Simulation summary

r2SCAN predicts that the O-P pair (O_i–P_Ge) in zinc-blende SiGe [#216] (an ordered alloy, charge -1, C2v symmetry, atom: the defect's O, with 2 Si as neighbours) has an Einstein wavenumber ν̃_E in the stiffest direction with the remaining atoms held fixed of 652 cm^-1, an Einstein-oscillator wavenumber ν̃_E for one atom vibrating along its second-stiffest axis in an otherwise rigid lattice of 454 cm^-1 and a lowest vibrational wavenumber from the single-atom partial Hessian (all other atoms frozen) of 224 cm^-1.
RPBE at r2SCAN's lattice gives the Y-N pair (YAl–NO) in alpha-Al2O3 (charge +1, C1 symmetry, atom: the defect's N, with 1 O, 3 Al and 1 Y as neighbours) an Einstein wavenumber ν̃_E in the stiffest direction with the remaining atoms held fixed of 733 cm^-1.
RPBE at r2SCAN's lattice gives Sc on Si's site next to interstitial F in 4H-SiC [P63mc] (4H polytype, charge +1, Cs symmetry, atom: the defect's F, with 1 C and 1 Sc as neighbours) an Einstein wavenumber ν̃_E in the stiffest direction with the remaining atoms held fixed of 755 cm^-1.
r2SCAN gives F on O's site next to interstitial H in ZrSiO4 [I41/amd] (charge 0, C1 symmetry, atom: the defect's H, with 1 Si as neighbours) an Einstein wavenumber ν̃_E in the stiffest direction with the remaining atoms held fixed of 2309 cm^-1, an Einstein-oscillator wavenumber ν̃_E for one atom vibrating along its second-stiffest axis in an otherwise rigid lattice of 1344 cm^-1 and a lowest vibrational wavenumber from the single-atom partial Hessian (all other atoms frozen) of 738 cm^-1.
r2SCAN gives the B-B pair (BGa–BGa) in wurtzite GaN (charge +1, C1 symmetry, atom: the defect's B with the longer distance to its nearest N, with 4 N as neighbours) (remark: further local modes may be missing) an Einstein wavenumber ν̃_E in the stiffest direction with the remaining atoms held fixed of 697 cm^-1, an Einstein-oscillator wavenumber ν̃_E for one atom vibrating along its second-stiffest axis in an otherwise rigid lattice of 638 cm^-1 and a lowest vibrational wavenumber from the single-atom partial Hessian (all other atoms frozen) of 599 cm^-1.
r2SCAN gives Ta on Hf's site next to interstitial H in HfO2 [Pca21] (charge -3, C1 symmetry, atom: the defect's H, with 1 Ta, 2 Hf and 3 O as neighbours) an Einstein wavenumber ν̃_E in the stiffest direction with the remaining atoms held fixed of 1910 cm^-1, an Einstein-oscillator wavenumber ν̃_E for one atom vibrating along its second-stiffest axis in an otherwise rigid lattice of 1311 cm^-1 and a lowest vibrational wavenumber from the single-atom partial Hessian (all other atoms frozen) of 723 cm^-1.
r2SCAN predicts that the H-Ca pair (H_i–Ca_La) in rhombohedral LaAlO3 (charge 0, C1 symmetry, atom: the defect's H, with 1 O, 1 Ca and 1 La as neighbours) has an Einstein wavenumber ν̃_E in the stiffest direction with the remaining atoms held fixed of 3114 cm^-1, an Einstein-oscillator wavenumber ν̃_E for one atom vibrating along its second-stiffest axis in an otherwise rigid lattice of 1087 cm^-1 and a lowest vibrational wavenumber from the single-atom partial Hessian (all other atoms frozen) of 991 cm^-1.
PBEsol at r2SCAN's lattice predicts that Au on Si's site next to interstitial Li in diamond cubic Si [Fd-3m] (charge 0, C3v symmetry, atom: the defect's Li, with 9 Si and 1 Au as neighbours) (remark: the ground state's spin is unsure) has an ωE (stiffest axis, all other atoms clamped, 64-site cell, 1 k-point) of 430 cm^-1.
r2SCAN predicts that the N-Ga pair (NO–GaZn) in zincite (ZnO) (charge 0, Cs symmetry, atom: the defect's N, with 1 Ga and 3 Zn as neighbours) has an Einstein wavenumber ν̃_E in the stiffest direction with the remaining atoms held fixed of 691 cm^-1, an Einstein-oscillator wavenumber ν̃_E for one atom vibrating along its second-stiffest axis in an otherwise rigid lattice of 570 cm^-1 and a lowest vibrational wavenumber from the single-atom partial Hessian (all other atoms frozen) of 556 cm^-1.
r2SCAN gives the vacancy-N pair (VS–NS) in 2H-WS2 (2H polytype, at the measured lattice, charge +1, C3v symmetry, atom: the defect's N, with 3 W as neighbours) an Einstein wavenumber ν̃_E in the stiffest direction with the remaining atoms held fixed of 732 cm^-1, an Einstein-oscillator wavenumber ν̃_E for one atom vibrating along its second-stiffest axis in an otherwise rigid lattice of 728 cm^-1 and a lowest vibrational wavenumber from the single-atom partial Hessian (all other atoms frozen) of 454 cm^-1.
r2SCAN gives N on O's site in hexagonal La2O3 [P-3m1] (charge -1, at a 4-fold site of O, C3v symmetry, atom: the defect's N, with 4 La as neighbours) an Einstein wavenumber ν̃_E in the stiffest direction with the remaining atoms held fixed of 489 cm^-1, an Einstein-oscillator wavenumber ν̃_E for one atom vibrating along its second-stiffest axis in an otherwise rigid lattice of 489 cm^-1 and a lowest vibrational wavenumber from the single-atom partial Hessian (all other atoms frozen) of 430 cm^-1.
r2SCAN predicts that Si on Ga's site in CuAu-I ordered InGaAs2 [P-4m2] (In and Ga in alternate (001) planes (the real alloy is mostly random), charge +1, D2d symmetry, atom: the defect's Si, with 4 As as neighbours) has an Einstein wavenumber ν̃_E in the stiffest direction with the remaining atoms held fixed of 326 cm^-1, an Einstein-oscillator wavenumber ν̃_E for one atom vibrating along its second-stiffest axis in an otherwise rigid lattice of 326 cm^-1 and a lowest vibrational wavenumber from the single-atom partial Hessian (all other atoms frozen) of 320 cm^-1.
r2SCAN gives the H-vacancy pair (H_i–Va_N) in wurtzite AlN [#186] (charge -2, Cs symmetry, atom: the defect's H, with 3 Al as neighbours) an Einstein wavenumber ν̃_E in the stiffest direction with the remaining atoms held fixed of 2103 cm^-1, an Einstein-oscillator wavenumber ν̃_E for one atom vibrating along its second-stiffest axis in an otherwise rigid lattice of 1418 cm^-1 and a lowest vibrational wavenumber from the single-atom partial Hessian (all other atoms frozen) of 1145 cm^-1.
r2SCAN predicts that C on P's site next to Se on P's site in zinc-blende InP [F-43m] (charge 0, Cs symmetry, atom: the defect's C, with 4 In as neighbours) has an Einstein wavenumber ν̃_E in the stiffest direction with the remaining atoms held fixed of 536 cm^-1, an Einstein-oscillator wavenumber ν̃_E for one atom vibrating along its second-stiffest axis in an otherwise rigid lattice of 519 cm^-1 and a lowest vibrational wavenumber from the single-atom partial Hessian (all other atoms frozen) of 499 cm^-1.
RPBE at r2SCAN's lattice predicts that a Li substitutional on Ga (LiGa) in β-Ga2O3 [#12] (charge -2, at a 6-fold site of Ga, Cs symmetry, atom: the defect's Li, with 6 O as neighbours) has an Einstein wavenumber ν̃_E in the stiffest direction with the remaining atoms held fixed of 450 cm^-1.
r2SCAN gives the P-O pair (PSe–OSe) in 2H-WSe2 (2H polytype, at the measured lattice, charge -1, C3v symmetry, atom: the defect's P, with 3 W and 1 O as neighbours) an Einstein wavenumber ν̃_E in the stiffest direction with the remaining atoms held fixed of 398 cm^-1, an Einstein-oscillator wavenumber ν̃_E for one atom vibrating along its second-stiffest axis in an otherwise rigid lattice of 313 cm^-1 and a lowest vibrational wavenumber from the single-atom partial Hessian (all other atoms frozen) of 309 cm^-1.